Calculated properties

At the HSE06 level, the Nb–Y complex (Nb_Hf–Y_Hf) in monoclinic HfO2 (in its lowest form at each charge) (remark: the supercell may bias an open shell's anisotropy; not checked against measurements) shows a minimum eigenvalue of the elastic dipole tensor P(q = +1), electron chemical potential at the VBM (positive for a defect that expands the host) of 3.3 eV, a P_2 (principal elastic dipole components ordered P_1 ≤ P_2 ≤ P_3, positive = expansive), q = +1, E_F = E_VBM of 5.1 eV and a P_max(q = +1, E_F = E_VBM), largest eigenvalue of the elastic dipole tensor (positive = expansion) of 5.9 eV.

According to r2SCAN, an Ir-on-Ga substitution (Ir_Ga) in wurtzite GaN (in its lowest form at each charge) (remark: not checked against measurements) has a minimum eigenvalue of the elastic dipole tensor P(q = +1), electron chemical potential at the VBM (positive for a defect that expands the host) of -0.1 eV, a P_2 (principal elastic dipole components ordered P_1 ≤ P_2 ≤ P_3, positive = expansive), q = +1, E_F = E_VBM of 5.0 eV and a P_max(q = +1, E_F = E_VBM), largest eigenvalue of the elastic dipole tensor (positive = expansion) of 11.3 eV.

At the HSE06 level, Li on Zn's site next to Sn on Zn's site in wurtzite ZnO [P63mc] (in its lowest form at each charge) (remark: not checked against measurements) shows a minimum eigenvalue of the elastic dipole tensor P(q = +1), electron chemical potential at the VBM (positive for a defect that expands the host) of 2.7 eV, a P_2 (principal elastic dipole components ordered P_1 ≤ P_2 ≤ P_3, positive = expansive), q = +1, E_F = E_VBM of 8.9 eV and a P_max(q = +1, E_F = E_VBM), largest eigenvalue of the elastic dipole tensor (positive = expansion) of 9.2 eV.

At the HSE06 level, the As–Sb complex (As_Ge–Sb_Ge) in α-Ge (in its lowest form at each charge) (remark: the pair may not be bound) shows a minimum eigenvalue of the elastic dipole tensor P(q = +2), electron chemical potential at the VBM (positive for a defect that expands the host) of 7.0 eV, a P_2 (principal elastic dipole components ordered P_1 ≤ P_2 ≤ P_3, positive = expansive), q = +2, E_F = E_VBM of 7.3 eV and a P_max(q = +2, E_F = E_VBM), largest eigenvalue of the elastic dipole tensor (positive = expansion) of 7.3 eV.

At the DD-r2SCAN level, C on O's site next to C on O's site in HfZrO4 [Pc] (an ordered alloy, in its lowest form at each charge) (remark: not checked against measurements) shows an algebraically smallest eigenvalue of P_ij, the elastic dipole tensor, in the 0 charge state (positive if the crystal expands) of -4.4 eV, a second-largest principal component of the elastic dipole tensor for charge state 0 (positive if the defect expands the lattice) of 12.7 eV and a largest eigenvalue of the defect force-dipole tensor at charge 0 (positive when the defect expands the lattice) of 24.1 eV.

At the HSE06 level, an interstitial Pd atom (Pd_i) in zinc-blende GaAs (in the lowest form on its migration path) (remark: a rival form or path lies close; the same calculation in r2SCAN missed its lab check) shows an algebraically smallest eigenvalue of P_ij, the elastic dipole tensor, in the 0 charge state (positive if the crystal expands) of 5.6 eV, a second-largest principal component of the elastic dipole tensor for charge state 0 (positive if the defect expands the lattice) of 7.1 eV and a largest eigenvalue of the defect force-dipole tensor at charge 0 (positive when the defect expands the lattice) of 7.1 eV.

According to HSE06, the Li–S complex (Li_Al–S_N) in wurtzite AlN (in its lowest form at each charge) (remark: not checked against measurements) has an algebraically smallest eigenvalue of P_ij, the elastic dipole tensor, in the 0 charge state (positive if the crystal expands) of 12.8 eV, a second-largest principal component of the elastic dipole tensor for charge state 0 (positive if the defect expands the lattice) of 19.5 eV and a largest eigenvalue of the defect force-dipole tensor at charge 0 (positive when the defect expands the lattice) of 19.6 eV.

At the HSE06 level, the Cl–Na complex (Cl_S–Na_Zn) in sphalerite (ZnS) (in its lowest form at each charge) (remark: not checked against measurements) shows an algebraically smallest eigenvalue of P_ij, the elastic dipole tensor, in the 0 charge state (positive if the crystal expands) of 7.2 eV, a second-largest principal component of the elastic dipole tensor for charge state 0 (positive if the defect expands the lattice) of 7.5 eV and a largest eigenvalue of the defect force-dipole tensor at charge 0 (positive when the defect expands the lattice) of 7.5 eV.

At the r2SCAN level, C on Al's site next to Ge on Al's site in alpha-Al2O3 [R-3c] (in its lowest form at each charge) (remark: not checked against measurements) shows a minimum eigenvalue of the elastic dipole tensor P(q = +2), electron chemical potential at the VBM (positive for a defect that expands the host) of -4.1 eV, a P_2 (principal elastic dipole components ordered P_1 ≤ P_2 ≤ P_3, positive = expansive), q = +2, E_F = E_VBM of -4.1 eV and a P_max(q = +2, E_F = E_VBM), largest eigenvalue of the elastic dipole tensor (positive = expansion) of 22.8 eV.

According to DD-r2SCAN, the Ga–vacancy complex (Ga_Si–V_C) in 4H-SiC [P6_3mc, no. 186] (in its lowest form at each charge) (remark: not checked against measurements) has a minimum eigenvalue of the elastic dipole tensor P(q = +1), electron chemical potential at the VBM (positive for a defect that expands the host) of 0.7 eV, a P_2 (principal elastic dipole components ordered P_1 ≤ P_2 ≤ P_3, positive = expansive), q = +1, E_F = E_VBM of 3.5 eV and a P_max(q = +1, E_F = E_VBM), largest eigenvalue of the elastic dipole tensor (positive = expansion) of 4.7 eV.

According to HSE06, the Al–N complex (Al_La–N_O) in hexagonal La2O3 (in its lowest form at each charge) (remark: the supercell may bias an open shell's anisotropy; not checked against measurements) has a minimum eigenvalue of the elastic dipole tensor P(q = +2), electron chemical potential at the VBM (positive for a defect that expands the host) of -9.1 eV, a P_2 (principal elastic dipole components ordered P_1 ≤ P_2 ≤ P_3, positive = expansive), q = +2, E_F = E_VBM of -0.2 eV and a P_max(q = +2, E_F = E_VBM), largest eigenvalue of the elastic dipole tensor (positive = expansion) of 4.1 eV.

At the r2SCAN level, the Ca–Zr complex (Ca_Y–Zr_Y) in C-type Y2O3 (in its lowest form at each charge) (remark: not checked against measurements) shows an algebraically smallest eigenvalue of P_ij, the elastic dipole tensor, in the 0 charge state (positive if the crystal expands) of -6.4 eV, a second-largest principal component of the elastic dipole tensor for charge state 0 (positive if the defect expands the lattice) of -5.0 eV and a largest eigenvalue of the defect force-dipole tensor at charge 0 (positive when the defect expands the lattice) of -3.4 eV.